Simulation summary

We ran full matrix elements in PBEsol, on HSE06's bands on LuAgTe2 [P3m1] (carriers: holes) and found that its hole mobility calculated with full matrix elements is 180 cm²/Vs. We ran r²SCAN+rVV10, without spin-orbit coupling, averaged at 300 K, over all directions on tetraindium triselenide (In4Se3) [Pnnm, orthorhombic] and found that its average effective mass of holes is 0.26 m0. When Pr2Ni [C2/m, monoclinic] is calculated with r2SCAN, the atomic volume is 27 Å³/atom. When Y3Co2Ge7 [Cmmm] is calculated with r2SCAN, the highest Γ-point phonon frequency without LO–TO splitting is 306 cm⁻¹, the lowest optical phonon frequency is 42 cm⁻¹ and the vibrational frequency of yttrium moving in phase with its own copies is 137.9 cm⁻¹. We ran HSE06 on Na2CuP [Cmcm, orthorhombic] and found that its theoretical E_gap is 1.3 eV. We ran Boltzmann equation in r²SCAN, with Sr's mass set to 40.1 on Sr4Ti3O10 [I4/mmm] (temperature: 300, mass of: Sr, mass: 40.1) and found that its directionally averaged κ_L at 300 K from the r2SCAN phonon BTE with one element's mass altered is 4.23 W/m·K, its lattice thermal conductivity along the most conductive direction at 300 K (BTE, r2SCAN, atomic mass of one element changed) is 5.03 W/m·K, its κ_lat along the lowest-conductivity axis (T = 300 K, BTE, r²SCAN, mass of one atomic species changed) is 2.62 W/m·K, its lattice thermal conductivity anisotropy κ_max/κ_min at 300 K with one element's mass changed (BTE, r2SCAN) is 1.92, its κ_lat (avg., isotopically pure, 300 K, r2SCAN-BTE, mass of one element modified) is 4.23 W/m·K and its mean phonon Γ/ω at 300 K (r2SCAN BTE, atomic mass of one species altered) is 4.67 %. We ran HSE06 on Sr3Ta2O8 [C2/c] and found that its atomic volume is 15 Å³/atom. We ran r2SCAN on Ag2S3 [Fdd2] and found that its electronic dielectric permittivity ε_el (r2SCAN meta-GGA) is 7.10. We ran Boltzmann equation in r²SCAN on AgMg2InSe4 [Pmn21, orthorhombic] (temperature: 300) and found that its directionally averaged lattice thermal conductivity κ_L at 300 K from the r2SCAN phonon BTE is 1.98 W/m·K, its lattice thermal conductivity along the least conductive direction at 300 K (r2SCAN) is 1.75 W/m·K, its ratio of κ_L in the most conductive direction to that in the least conductive at 300 K (Boltzmann transport, r²SCAN) is 1.25, its average phonon linewidth-to-frequency ratio at 300 K from the Boltzmann transport equation with r2SCAN is 1.99 % and its coherence fraction κ_C/(κ_P + κ_C) at 300 K from r2SCAN BTE calculations is 5.06 %. When LaCo6Si4 [P-6m2] is calculated with r2SCAN, the theoretical E_gap is 0.0 eV. We ran r2SCAN on CsK2Sc(PO4)2 [P-3m1, trigonal] and found that its ε_∞ is 2.85, its frequency of the lowest Γ-point optical mode is 51 cm⁻¹ and its frequency of the highest optical mode at the Γ point (LO–TO splitting included) is 1171 cm⁻¹. We ran HSE06 on Si2Se [Ama2] and found that its minimum vertical separation between the two lowest conduction bands near the CBM (HSE06, up to 5 eV) is 0.92 eV. When TaWO5 [C2/c, monoclinic] is calculated with r²SCAN+U, the bulk modulus B_0 is 226 GPa. We ran r2SCAN on CuAl2AsSe2 [I-4m2] and found that its density ρ is 4.40 g/cc, its formation energy with respect to competing phases is 13 meV atom⁻¹ and its E_coh per atom is 3.87 eV per atom. When Gd3GaO(211) [Pm-3m, cubic] is calculated with r2SCAN, the surface energy γ is 1.1 J m-2. We ran r²SCAN+rVV10 on TcAl3 [Immm, orthorhombic] (remark: the magnetic order is undecided) and found that its net magnetization is 0.0 μB/atom. When Nd3CuGeS7 [P63, hexagonal] is calculated with r2SCAN, the atomic volume is 22 Å³/atom. We ran r²SCAN with the gap of HSE06, with independent particles on KNaGdTaO5 [P4/nmm] and found that its extinction coefficient κ of the film at a wavelength of 248 nm is 0.00 and its film refractive index at 248 nm is 2.05. We ran PBEsol, with HSE06's band energies on Cs3TmS3 [C2/m] and found that its relative contribution of acoustic modes to the resistivity of holes, to the nearest 5% is 0.00 %, its hole transport relaxation time τ_h is 2 fs, its mobility of holes along the most favourable axis, computed using full matrix elements is 1 cm²/Vs, its thermopower magnitude at a hole density of 10¹⁸ cm⁻³ from the same model is 650 uV/K, its hole density-of-states effective mass (HSE06 bands) is 4.89 m0 and its weighted hole mobility μ(m*_DOS/m_e)^(3/2) is 9 cm²/Vs. When Mg2CdTeSe2 [Cmc21, orthorhombic] is calculated with HSE06, on the structure from B3LYP, of the electrons alone, at long wavelengths, the refractive index from the HSE06 hybrid functional is 2.251 and the HSE06 birefringence is 0.026. We ran r²SCAN+rVV10 on Cs3LuI6(110) [C2, monoclinic] and found that its surface energy γ is 0.1 J m-2. We ran HSE06 on MgZn4Se5 [P3m1, trigonal] (remark: without LO-TO splitting) and found that its highest optical phonon frequency at Γ is 337 cm⁻¹. We ran r2SCAN on Zr8C3O2 [R-3m, rhombohedral] and found that its formation energy per atom is -1.4 eV per atom. We ran HSE06 on ZrSn7O16 [Immm, orthorhombic] and found that its ε_s is 13. We ran r2SCAN on 14H-silicon carbide and found that its κ-weighted median phonon MFP (r2SCAN, BTE, 300 K) is 540.6 nm, its isotopically pure average lattice thermal conductivity at 300 K (r2SCAN, BTE) is 382.43 W/m·K and its four-phonon contribution to the total scattering rate of heat-carrying phonons at 300 K (BTE, r2SCAN) is 1.1 %. We ran r2SCAN on LiMg6(21-31) [P63/m, hexagonal] and found that its surface energy γ is 0.7 J m-2. When the (010) surface of Ti3C2N [Immm] is calculated with r2SCAN, the WF is 3.7 eV. We ran r²SCAN+rVV10 on stannite Cu2CdSiTe4 [I-42m] and found that its formation energy per atom is -0.2 eV per atom. We ran HSE06 on GaAl2P3 [P3m1, trigonal] and found that its theoretical E_gap is 2.2 eV. When AuTlSb [Pna21] is calculated with r2SCAN, the bulk modulus B_0 is 56 GPa. We ran HSE06, on the structure from r²SCAN+U on BaNi4O8 [R-3m, rhombohedral] and found that its ε_∞ is 5.71. When germanium diselenide (GeSe2) [I-42d, tetragonal] is calculated with r2SCAN, the net magnetization is 0.0 μB/atom.